Calculated properties

Q: What does DFT (PBEsol) give for Sc6As4TeS (space group C2/m) (uniaxially strained by +1% along [001])?
A: The volume per atom is 20 Å^3/atom.

Task: estimate the SCAN+rVV10 result for Pb2TiTaO6 (space group P4/mmm).
Answer: volume per atom 13 Å^3/atom

Task: estimate the rev-vdW-DF2 result for Hf3SSeTe4 (space group P3m1) (+1.6% biaxial strain in the (0001) plane).
Answer: volume per atom 28 Å^3/atom

Task: estimate the PET-OMat-S (machine-learned potential) result for Mn3Cu2Ag3 (space group Immm).
Answer: volume per atom 15 Å^3/atom

Task: estimate the CHGNet 0.3.0 (machine-learned potential) result for Ta4SnC2As (space group P-6m2) (+0.8% biaxial strain in the (0001) plane).
Answer: volume per atom 15 Å^3/atom

Q: What does DFT-LDA give for Pb3CdSe4 (space group P4/mmm) (+2% biaxial strain in the (100) plane)?
A: The volume per atom is 27 Å^3/atom.

Task: estimate the MACE-MPA-0 (machine-learned potential) result for YAgCuPb (space group F-43m).
Answer: volume per atom 22 Å^3/atom

Task: estimate the DFT-LDA result for AuGaSTe (space group P3m1).
Answer: volume per atom 25 Å^3/atom

Task: estimate the r2SCAN meta-GGA result for Ba2SrO3 (space group Immm) (Imm2-ordered).
Answer: volume per atom 20 Å^3/atom

Q: What does DFT (PBEsol) give for Al5As4Sb (space group Imm2)?
A: The volume per atom is 24 Å^3/atom.

Q: What does PET-OMat-S (machine-learned potential) give for CrMoSi2C4 (space group P3m1)?
A: The volume per atom is 11 Å^3/atom.

Task: estimate the DFT-LDA result for In2AlN3 (space group P3m1) (+1% uniaxial strain along [0001]).
Answer: volume per atom 14 Å^3/atom

Task: estimate the DFT (PBEsol) result for Y2BiO2 (space group I4/mmm) (uniaxially strained by +1.2% along [100]).
Answer: volume per atom 20 Å^3/atom

Q: What does DFT (PBEsol) give for Ru2PtPdNi4 (space group Pmm2) (-2% (010) biaxial strain)?
A: The volume per atom is 12 Å^3/atom.

Q: What does DFT (PBEsol) give for NaBaHgBi (space group F-43m) (+1.5% (111) biaxial strain)?
A: The volume per atom is 33 Å^3/atom.

Q: What does PET-OMat-S+D3(BJ) (machine-learned potential) give for Al2SeS (space group Cm)?
A: The volume per atom is 23 Å^3/atom.